First-principles data

## InGaZnO4 (amorphous), In atom (bonded to 4 O; 3.09 Å from the defect) at interstitial H (charge +1; as a hydroxyl; nearest metals Ga at 2.5 Å, In at 2.7 Å, In at 2.8 Å, Ga at 3.1 Å and In at 3.1 Å)
r2SCAN results
remark: not checked against measurements; a learned potential made the glass; without the cell's charged background, about 0.2 eV higher per unit of positive charge; with the core hole its sign may differ
initial-state In 1s core-level shift (CLS) from the mean In binding energy in the defect-free film: 0.73 eV
initial-state In 1s core-level binding energy shift relative to the same atom in the defect-free structure: 0.13 eV

## amorphous InGaZnO_x (In/Ga/Zn molar ratio 3/1/2), In atom (bonded to 5 O; 3.82 Å from the defect) at an O vacancy (charge +2; the missing O was bonded to 1 In and 2 Zn; nearest metals Zn at 2.2 Å, In at 2.6 Å, Zn at 2.9 Å, Zn at 3.2 Å and In at 3.2 Å)
r2SCAN results
remark: not checked against measurements; a learned potential made the glass; without the cell's charged background, about 0.2 eV higher per unit of positive charge; with the core hole its sign may differ
initial-state In 1s core-level shift (CLS) from the mean In binding energy in the defect-free film: 0.40 eV
initial-state In 1s core-level binding energy shift relative to the same atom in the defect-free structure: 0.12 eV

## amorphous InGaZnO_x (In/Ga/Zn molar ratio 10/1/1), In atom (neighbours O at 2.08, 2.13, 2.13 and 2.13 Å; H at 1.83 Å; nearest metal In at 3.07 Å; 1.83 Å from the defect) at an O vacancy holding one H (charge +1; as H on metal; the missing O was bonded to 3 In; nearest metals In at 2.0 Å, In at 2.3 Å, In at 2.4 Å, In at 3.1 Å and In at 3.6 Å)
r2SCAN results
remark: not checked against measurements; a learned potential made the glass; without the cell's charged background, about 0.2 eV higher per unit of positive charge; with the core hole its sign may differ
initial-state In 1s core-level shift (CLS) from the mean In binding energy in the defect-free film: 0.32 eV
initial-state In 1s core-level binding energy shift relative to the same atom in the defect-free structure: 0.28 eV